Simulation summary

Calculations on SnWO5 (space group Pmm2) with MACE-MPA-0 (machine-learned potential) (remark: without LO-TO splitting) yield a top zone-centre optical mode of 821 cm^-1.

With GGA-PBEsol, we obtain for TlGaP2 (space group R3m) a theoretical density of 5.957 g/cm^3, an average nearest-neighbour interatomic distance of 2.415 Å, a unit-cell edge length a of 4.038 Å, a length of lattice vector c of 19.90 Å and a mean distance between the gallium site and the 4 closest atoms of 2.413 Å.